r2SCAN run on RhY6O12 in #148 finished: net magnetic moment = 0.00 μB per atom
r2SCAN+U run on CaCrO(AsO4) in P212121 finished: net magnetic moment = 0.00 μB per atom
r2SCAN run on Rh2MnCr in #123 finished: net magnetic moment = 0.18 μB per atom
r2SCAN run on Rh5VNb2 in #55 finished: net magnetic moment = 0.00 μB per atom
r2SCAN run on CoSr2PN in #11 finished: net magnetic moment = 0.00 μB per atom
r2SCAN run on La4Zn3Ge in P4/mmm finished: net magnetic moment = 0.00 μB per atom
r2SCAN run on RuBiYO6 in #163 finished: net magnetic moment = 0.23 μB per atom
r2SCAN+U run on MnBaLiO3 in #63 finished: net magnetic moment = 0.00 μB per atom
r2SCAN+rVV10 run on MnCaBaTe3 in #62 finished: net magnetic moment = 0.00 μB per atom
r2SCAN+U run on PuMnNaCl6 in #163 finished: net magnetic moment = 0.00 μB per atom
r2SCAN run on Ca3In in P63/mmc finished: net magnetic moment = 0.21 μB per atom
r2SCAN+rVV10 run on PaY3K4S8 in #166 finished: net magnetic moment = 0.11 μB per atom
r2SCAN run on GaZn2Ti5 in #139 finished: net magnetic moment = 0.29 μB per atom
r2SCAN run on VCoIrGa in F-43m finished: net magnetic moment = 0.50 μB per atom
r2SCAN+U run on MnSbO4 in #60 finished: net magnetic moment = 0.67 μB per atom
r2SCAN run on Ta3Cr2Ru in P4/mmm finished: net magnetic moment = 0.14 μB per atom
r2SCAN run on FeThPN in #129 finished: net magnetic moment = 0.00 μB per atom
r2SCAN+U+rVV10 run on MgInVCl6 in C2 finished: net magnetic moment = 0.22 μB per atom
r2SCAN run on RuCaLiF6 in #163 finished: net magnetic moment = 0.11 μB per atom
r2SCAN+U run on CeLaBr5 in #11 finished: net magnetic moment = 0.29 μB per atom
r2SCAN run on Al4Fe5Ta in #123 finished: net magnetic moment = 0.00 μB per atom
r2SCAN run on Zn4FeSe5 in R3m finished: net magnetic moment = 0.00 μB per atom
r2SCAN+rVV10 run on MnCe3K3S8 in #166 finished: net magnetic moment = 0.40 μB per atom
r2SCAN+rVV10 run on Ce3NaCs4Te8 in #166 finished: net magnetic moment = 0.00 μB per atom
r2SCAN+rVV10 run on CrSbS3 in #62 finished: net magnetic moment = 0.60 μB per atom
r2SCAN run on Ni9Hf2Sc in #166 finished: net magnetic moment = 0.06 μB per atom
r2SCAN run on Na4Sc3CrSe8 in R-3m finished: net magnetic moment = 0.00 μB per atom
r2SCAN+U+rVV10 run on CrN6H18I7 in #12 finished: net magnetic moment = 0.09 μB per atom
r2SCAN+U run on Ni2AgF6 in #136 finished: net magnetic moment = 0.00 μB per atom
r2SCAN run on RhPd5Pt4 in C2/m finished: net magnetic moment = 0.45 μB per atom
r2SCAN+rVV10 run on C26H20MnN10O4S2 in #2 finished: net magnetic moment = 0.08 μB per atom
r2SCAN run on Zr2NpCe3N6 in #12 finished: net magnetic moment = 0.00 μB per atom